First-principles data

Crystal & Space group & System & Functional & Remark & Result \\
\hline
TiTaSi4 & F222 & -0.8% uniaxial strain along [100] & PBE & - & density of states within about 0.2 eV of the Fermi level 0.268 states/eV per atom; energy relative to the unstrained cell 1.079 meV/atom; uniaxial stress, positive in tension -2.774 GPa \\
Ag2 Ga2 S1 Se3 & #156 & - & PBEsol+D3(BJ) & - & density of states within about 0.2 eV of the Fermi level 0.401 states/eV per atom \\
Nb2 Se3 & #11 & uniaxially strained by +2.4% along [100] & r²SCAN & - & density of states within about 0.2 eV of the Fermi level 0.453 states/eV per atom \\
Ag1 P2 V1 & #166 & - & vdW-DF-C09 & doubtful & density of states within about 0.2 eV of the Fermi level 0.333 states/eV per atom \\
Hf1 Zr1 & #187 & - & r²SCAN & - & density of states within about 0.2 eV of the Fermi level 0.751 states/eV per atom; mean Fermi velocity 3.738 10⁵ m/s \\
N3 Ru2 Ta1 & #187 & - & rSCAN & - & density of states within about 0.2 eV of the Fermi level 0.962 states/eV per atom \\
Ag1 Hg1 O1 & #123 & - & revPBE & - & density of states within about 0.2 eV of the Fermi level 0.412 states/eV per atom; mean Fermi velocity 5.059 10⁵ m/s \\
SrIn & Pm-3m & - & r²SCAN & - & density of states within about 0.2 eV of the Fermi level 0.524 states/eV per atom; mean Fermi velocity 8.461 10⁵ m/s \\
C4 V3 W1 & #164 & using the WV$_3$N$_4$ cell parameters & PBEsol & - & density of states within about 0.2 eV of the Fermi level 0.826 states/eV per atom \\
SrTaSn2Si2 & Amm2 & - & PBEsol & - & density of states within about 0.2 eV of the Fermi level 0.527 states/eV per atom \\
Pt4SiGe & P-6m2 & - & r²SCAN & - & density of states within about 0.2 eV of the Fermi level 0.421 states/eV per atom \\
Hf1 N3 Zr2 & #71 & - & LDA & - & density of states within about 0.2 eV of the Fermi level 0.318 states/eV per atom \\
Pt1 Si2 Ta1 & #123 & - & PBE & - & density of states within about 0.2 eV of the Fermi level 0.512 states/eV per atom; mean Fermi velocity 5.434 10⁵ m/s \\
C1 Ge3 & #115 & - & PBE & doubtful & density of states within about 0.2 eV of the Fermi level 0.101 states/eV per atom \\
Bi2 Th1 & #129 & at p = 2 GPa & BLYP & - & density of states within about 0.2 eV of the Fermi level 0.418 states/eV per atom \\
Rh3 Ru7 & #187 & - & PBEsol & - & density of states within about 0.2 eV of the Fermi level 0.975 states/eV per atom \\
Li1 Pt2 Sn1 & #194 & (0001) plane strained biaxially by +1.5%, remaining dimensions unchanged & PBE & doubtful & density of states within about 0.2 eV of the Fermi level 0.407 states/eV per atom \\
Ge2 Ta1 Ti1 & #25 & biaxial ε$_∥$ = +3.6%, (001) plane & PBE & - & density of states within about 0.2 eV of the Fermi level 0.500 states/eV per atom; mean Fermi velocity 5.687 10⁵ m/s \\
Fe3Co7 & Amm2 & - & PBEsol & - & density of states within about 0.2 eV of the Fermi level 1.261 states/eV per atom; spin polarisation near the Fermi level -35.27 %; largest spin moment on one atom 2.331 μB \\
I3 Li2 & #167 & - & AM05 & - & density of states within about 0.2 eV of the Fermi level 0.980 states/eV per atom \\
hcp Mg & P63/mmc & at 1 GPa & RPBE & - & density of states within about 0.2 eV of the Fermi level 0.429 states/eV per atom; Drude plasma energy (mean over directions) 7.586 eV; Drude plasma energy (in the basal plane) 7.400 eV; Drude plasma energy (along c) 7.944 eV; resistivity times mean free path, ρλ (mean over directions) 9.762 10⁻¹⁶ Ω m²; resistivity times mean free path, ρλ (in the basal plane) 10.05 10⁻¹⁶ Ω m² \\
Ag2 Cu3 In1 Sn2 & #6 & - & PBE & - & density of states within about 0.2 eV of the Fermi level 0.351 states/eV per atom \\
N2 W1 Zr1 & #187 & at p = 7.5 GPa & PBE & - & density of states within about 0.2 eV of the Fermi level 0.201 states/eV per atom \\
BaSrAl7Ge & P4mm & - & PBE & - & density of states within about 0.2 eV of the Fermi level 0.346 states/eV per atom \\
Cu6 Si1 Sn1 & #25 & uniaxially strained by +2.4% along [010] & PBE & - & density of states within about 0.2 eV of the Fermi level 0.242 states/eV per atom \\
Cu3 Ni1 & #221 & - & r²SCAN & - & density of states within about 0.2 eV of the Fermi level 0.491 states/eV per atom; mean Fermi velocity 5.154 10⁵ m/s \\
FeNiI4 & C2/m & - & vdW-DF-cx & - & density of states within about 0.2 eV of the Fermi level 0.880 states/eV per atom; spin polarisation near the Fermi level -84.85 %; largest spin moment on one atom 3.498 μB \\
Bi1 Pb1 & #12 & uniaxially strained by +0.5% along [100] & PBEsol & - & density of states within about 0.2 eV of the Fermi level 0.539 states/eV per atom \\
Hf1 Si3 Ti2 V2 & #6 & - & PBE+SOC & - & density of states within about 0.2 eV of the Fermi level 0.815 states/eV per atom \\
Cl1 P1 W1 & #187 & at p = 1 GPa & r2SCAN+rVV10 & - & density of states within about 0.2 eV of the Fermi level 0.584 states/eV per atom \\
CoNiSi4 & P4/mmm & +3% biaxial strain in the (001) plane, other dimensions held & PBEsol & - & density of states within about 0.2 eV of the Fermi level 0.201 states/eV per atom; mean in-plane stress, positive in tension 9.935 GPa \\
Nb1 P1 & #187 & biaxial ε$_∥$ = +1.5%, (0001) plane & SCAN & - & density of states within about 0.2 eV of the Fermi level 0.249 states/eV per atom; mean Fermi velocity 3.426 10⁵ m/s; energy relative to the unstrained cell 6.045 meV/atom; mean in-plane stress, positive in tension 4.175 GPa \\